DFT results

AlBaF6Li (space group No. 216) by r2SCAN meta-GGA → maximum phonon frequency ω_max at the Gamma point (no NAC) 573 1/cm, ν (strongest IR line) 278 1/cm, fraction of the total IR intensity in the strongest line 37 %, total integrated infrared absorption intensity per unit volume 22.84 km/mol per Å³
Ar2Hg (space group P-3m1) by HSE06 hybrid DFT → theoretical Eg^dir 2.64 eV
In3Lu (space group No. 221) by DFT (PBEsol) → superconducting coherence length in the clean limit 2192 nm, electron–phonon coupling constant times mean square phonon energy 60 meV², λL (clean limit) 36 nm, logarithmically averaged phonon energy ħω_log 10.0 meV
K2LiAlAs2 (space group Pmmn) by r²SCAN+rVV10 → magnetization M 0.00 μB/atom
CaNaP2Pt2 (space group No. 187), wavelength: 633, thickness: 10 by DFT (PBEsol) → CIE 1976 a,b chroma 9, flat-surface solar absorptance 43 %, daylight transmittance at a film thickness of 10 nm 50 %, width of the energy window where the principal components of Re ε differ in sign 1.05 eV, reflectance difference between polarizations at 633 nm 58 points
SbBr2 (space group I4/mcm) by r²SCAN+rVV10, for the best-conducting or the mean polarisation → energy of the first plasmon for the polarisation of highest conductivity or averaged over polarisations 3.05 eV
sodium hexafluoroarsenate (space group No. 201) by r²SCAN+rVV10 → min ω_opt(Γ) 30 1/cm, highest Γ-point phonon frequency including LO–TO splitting 747 1/cm
V2O5 (space group Pmc21) by r²SCAN, of the electrons alone, at long wavelengths → refractive index 2.254, Δn 0.458 [experimental value: V2O5 (Pmmn): refractive index 2.42]
CsGeHSi (space group No. 156) by r2SCAN meta-GGA → ΔEf -0.15 eV per atom
alpha-zinc chloride by r²SCAN+rVV10 → ρ_calc 3.14 g cm⁻³, signed distance to the hull of all other phases (positive above) -737 meV per atom, E_coh 2.86 eV per atom [experimental value: density 2.91 g/cm³ (α); ZnCl2 (phase not stated): cohesive energy 2.67 eV per atom]
thallium(I) hydroxide (space group No. 198) by r²SCAN+rVV10 → ΔEf -0.88 eV per atom [experimental value: TlOH (phase not stated): formation enthalpy -57.1 kcal/mol, or -0.825 eV/atom (298 K)]
KTl2 (space group No. 74) by isotropic Eliashberg theory in PBEsol → isotropic Migdal–Eliashberg critical temperature 2.9 K